First-principles data

Compound & Symmetry & System & Theory & Remark & Result \\
\hline
In3Ga2N5 & I-4m2 & P substituting for N (next to 4 Ga), 1 in 25 & r2SCAN meta-GGA & - & unit-cell edge length a 3.404 angstrom; lattice constant c 24.39 angstrom; average bond length at the dopant site (4 nearest neighbors) 2.261 angstrom; volume change per atom 2.454 % \\
hexagonal TiB$_{2}$ & - & ruthenium-on-titanium substitution (Ru$_{Ti}$), on 1 of 8 sublattice sites & HSEsol & - & near-Fermi-level density of states (DOS, window half-width ≈ 0.4 eV) 0.199 states/eV per atom \\
LuCu2O4 & I41/a & neutral Cu-on-Lu antisite, 28-atom cell, from the pure elements & AM05 & doubtful: it includes the strain energy of another functional's geometry & formation energy 9.01 eV \\
Al5P3Sb2 & Imm2 & neutral Al-on-P antisite (site 2 of 2), 50-atom cell & HSE06 hybrid DFT & doubtful: the moment doesn't fit the electron count, so bands are partly filled on this k-mesh & calculated largest gap near E$_{F}$ 0.479 eV; calculated energy gap between occupied and unoccupied states 0.000 eV; total spin moment per cell 1.25 Bohr magnetons; largest atomic spin magnetic moment 0.182 Bohr magnetons \\
V12Pt3As & Pmmm & neutral Pt-on-V antisite (site 2 of 5), 32-atom cell & HISS & doubtful: the average over energy may be far from the value at the Fermi level itself, and can even change the other way & near-Fermi-level density of states (DOS, window half-width ≈ 0.4 eV) 0.496 states/eV per atom \\
Cu$_{2}$K$_{3}$RbAs$_{2}$ & Pm & silver-on-copper substitution (Ag$_{Cu}$), on 1 of 8 sublattice sites & r2SCAN meta-GGA & - & substitutional energy -0.14 eV \\
AlAu$_{2}$Y$_{3}$ & P4/mmm & neutral aluminum antisite on the gold site (Al$_{Au}$), 24-atom supercell & DFT (PBEsol) & - & near-Fermi-level density of states (DOS, window half-width ≈ 0.4 eV) 0.648 states/eV per atom \\
Co2Pt2NiAl & P4mm & (110) surface, 5.7 Å film & PET-OMat-S (machine-learned potential) & - & surface energy σ 2.03 J m-2 \\
YScGa6Al4N12 & C2 & - & r2SCAN meta-GGA & - & volume 11.8 Å^3/atom \\
InGaWO6 & P-421m & (100) surface, 9.4 Å film & HISS+SOC & - & ionisation energy 9.25 eV \\
hcp Al & P63/mmc & (10-11) surface, 15.3 Å film & DFT (PBEsol) & - & near-Fermi-level density of states (DOS, window half-width ≈ 0.2 eV) 0.407 states/eV per atom \\
SrLa2Ag2Al7 & C2/m & In substituting for Ag, 1 in 6 & HSE06 hybrid DFT & - & near-Fermi-level density of states (DOS, window half-width ≈ 0.4 eV) 0.309 states/eV per atom \\